DFT results

Formula  Space group  System  Method  Remark  Result
orthorhombic Li<sub>2</sub>BaPH  No. 63  -  HSE06  -  calculated band gap 1.91 eV
trigonal HgSnSe  No. 156  -  RPA@r2SCAN  doubtful: it includes the strain energy of another functional's geometry  formation energy -0.19 eV per atom
cubic NiAuSn  No. 216  -  PBEsol  -  volume 18.9 Å³ per atom
triclinic C<sub>4</sub>H<sub>6</sub>Cl<sub>10</sub>Si<sub>4</sub>  No. 2  -  PET-OMat-S+D3(BJ) (machine-learned potential)  -  formation energy -0.91 eV per atom
trigonal CdSnCl<sub>6</sub>  No. 149  -  mTASK  -  mean electron effective mass 0.42 electron masses
monoclinic AlSbSe  No. 8  at the lattice parameters of InSbSe  SCAN0  -  calculated smallest direct gap 2.836 eV
monoclinic C<sub>14</sub>H<sub>10</sub>Br<sub>2</sub>  No. 14  -  DD-RSH-CAM  -  calculated band gap 6.22 eV
monoclinic Sn<sub>3</sub>In<sub>2</sub>Se<sub>3</sub>Te<sub>3</sub>  No. 12  -  r2SCAN  -  mean distance from the In site to its 6 nearest neighbours 2.981 Å